DFT results

We ran r²SCAN on Mg2(AsO4)F (Cc) and found that its second-order elastic constant C44 is 59.0 GPa, its second-order elastic constant C55 is 58.9 GPa, its second-order elastic constant C66 is 43.6 GPa, its second-order elastic constant C15 is 3.8 GPa, its second-order elastic constant C25 is 4.7 GPa and its second-order elastic constant C35 is 15.6 GPa.

When ordered Hf₀.₅Zr₀.₅S₃ (Pm, No. 6) is calculated with r²SCAN+rVV10 and r²SCAN, the second-order elastic constant C11 is 115 GPa, the second-order elastic constant C12 is 24.4 GPa, the second-order elastic constant C13 is 11.9 GPa, the second-order elastic constant C22 is 163 GPa, the second-order elastic constant C23 is 18.9 GPa and the second-order elastic constant C33 is 53.2 GPa.